Simulation summary

r2SCAN+rVV10 gives Li1 O6 Rb1 Sb2 [P-31m] an energy of formation of -1.85 eV per atom.
HSE06 gives Bi2 Pb1 Rb2 Sr4 [I4/mmm] a calculated band gap of 0.87 eV.
r2SCAN predicts that Cs2KMoF6 [Fm-3m] (gap: HSE06, wavelength: 589, thickness: 500) has a calculated Kane energy of the transition across the least direct gap of 0.00 eV.
HISS gives As7 K3 [P-3] a calculated band gap by HISS of 2.55 eV and a calculated excess of the least direct gap over the band gap by HISS of 0.02 eV.
GW (G0W0@r2SCAN) gives S5 Sn1 Ti2 [P2_1/m] (start: r²SCAN) a calculated band gap of 1.08 eV.
r2SCAN+rVV10 gives β-NiO(OH) [C2/m] a net moment of 0.00 μB per atom.
r2SCAN+U gives manganese orthostannate (Mn2SnO4) [Imma] a calculated least direct gap of 0.74 eV.
PBE predicts that Cl2 F1 Gd2 N1 [P-4m2] has a calculated least direct gap of 1.43 eV.